crystal	symmetry	case	functional	remark	formation energy [eV]
ordered InTe0.375Se0.5S0.125	P3m1	V_In[0] (site 4 of 8), supercell size: 48 atoms, reference: pure elements	rVV10	-	2.48
Mo5Ag	C2/m	neutral Ag-on-Mo antisite (site 3 of 3), 36-atom cell, Ag-rich	r2SCAN+SOC	doubtful: it includes the strain energy of another functional's geometry	1.32
Sc3InO	Pm-3m	neutral O vacancy, 35-atom cell, from the pure elements	HSE	doubtful: it includes the strain energy of another functional's geometry	6.37
Ag7Al	P-1	neutral N interstitial, 24-atom cell, Ag-rich	PET-OMAD-S (machine-learned potential)	-	1.84
CdCl6Na2Sn	R3	Cu_i[0], supercell size: 30 atoms, reference: pure elements	r²SCAN	-	2.04
ordered Cd0.25Hg0.25Zn0.5Se	Pm	V_Zn[0] (site 2 of 2), supercell size: 32 atoms, reference: pure elements	GGA-PBEsol	-	2.85
Ga5InSb6	R3	V_Ga[0] (site 2 of 3), supercell size: 24 atoms, reference: pure elements	SCAN+rVV10	doubtful: it includes the strain energy of another functional's geometry	2.08
ordered CdSe0.5Te0.5	Pmm2	V_Cd[0] (site 3 of 6), supercell size: 24 atoms, reference: pure elements	HSE	doubtful: it includes the strain energy of another functional's geometry	2.71
TaNb4W5	P4/mmm	neutral Nb-on-W antisite (site 2 of 3), 40-atom cell, from the pure elements	r²SCAN	-	0.18
Bi3PS3	P21/m	neutral Bi vacancy (next to 3 P and 3 S), 28-atom cell, from the pure elements	GGA-PBEsol	-	3.08
Ga3In4Sr	P4/mmm	In_Ga[0] (8-fold site), supercell size: 32 atoms, reference: pure elements	GGA-PBEsol	-	0.24
Ca5Ga2In	Fmmm	In_Ca[0] (14-fold site), supercell size: 32 atoms, reference: pure elements	HSE	doubtful: it includes the strain energy of another functional's geometry	-0.21
Au5Sn2Sb2	C2/m	neutral Sn vacancy, 27-atom cell, from the pure elements	HSE	doubtful: it includes the strain energy of another functional's geometry	0.66
C3Mo3TaW2	Cm	V_C[0] (next to 4 Mo, 1 Ta and 1 W), supercell size: 27 atoms, reference: pure elements	WC	doubtful: it includes the strain energy of another functional's geometry	1.12
Fe2Ni5Pt5	C2/m	V_Ni[0] (next to 4 Ni and 8 Pt), supercell size: 36 atoms, reference: pure elements	MACE-MPA-0 (machine-learned potential)	-	1.12
MgCdZn4Te6	P1	neutral H interstitial, 36-atom cell, from the pure elements	r²SCAN	-	2.18